Calculated properties

r²SCAN+rVV10 run on Ga27Cs8Sb19 [R3, rhombohedral] finished: net magnetic moment μ = 0.00 μB/atom
DFT-r2SCAN run on Be4BN2 [P-3m1, trigonal] finished: net magnetic moment μ = 0.00 μB/atom
r²SCAN+rVV10 run on Sn3BaS4 [Pm, monoclinic] finished: net magnetic moment μ = 0.00 μB/atom
DFT-r2SCAN run on CaLaPO4F2 [Cc, monoclinic] finished: net magnetic moment μ = 0.00 μB/atom
r²SCAN+rVV10 run on Ca2Na5N [P-3m1, trigonal] finished: net magnetic moment μ = 0.00 μB/atom
DFT-r2SCAN run on YLa2Te3 [P-62m, hexagonal] finished: net magnetic moment μ = 0.44 μB/atom
DFT-r2SCAN run on BaOs2Si2 [Fddd] finished: net magnetic moment μ = 0.00 μB/atom
r²SCAN+rVV10 run on WIn2N4 [Fd-3m, cubic] finished: net magnetic moment μ = 0.00 μB/atom
r²SCAN+rVV10 run on PbSb2 [P4/nmm, tetragonal] finished: net magnetic moment μ = 0.00 μB/atom
r²SCAN+rVV10 run on BiMg3Sb5 [R3m, rhombohedral] finished: net magnetic moment μ = 0.00 μB/atom
DFT-r2SCAN run on YSi3O2 [P-3m1, trigonal] finished: net magnetic moment μ = 0.00 μB/atom
DFT-HSE06 run on Be2SeS [P3m1, trigonal] finished: net magnetic moment μ = 0.00 μB/atom
DFT-r2SCAN run on Ru2ScSb [Fm-3m, cubic] finished: net magnetic moment μ = 0.00 μB/atom
DFT-r2SCAN run on Sn4Ge3Si [P-43m, cubic] finished: net magnetic moment μ = 0.00 μB/atom
DFT-r2SCAN run on TiVCo2Sb2 [I-42d] finished: net magnetic moment μ = 0.17 μB/atom
DFT-r2SCAN run on BiO2F [P4/mmm, tetragonal] (remark: the magnetic order is undecided) finished: net magnetic moment μ = 0.06 μB/atom